compound; symmetry; functional; result
NaB2NbO6; R-3; N12; "G_VRH 38.30 GPa; E_Hill 94.05 GPa; elastic stiffness coefficient c11 205.0 GPa; elastic stiffness coefficient c12 16.51 GPa; elastic stiffness coefficient c13 18.25 GPa"
orthorhombic PdCoB2; Amm2, No. 38; DFT-r2SCAN; "theoretical density 8.607 g/cm3; mean NN distance 1.956 Å; unit-cell edge length a 3.051 Å; b 3.062 Å; lattice constant c 7.723 Å; average distance from the Pd site to its 7 nearest neighbors 2.278 Å"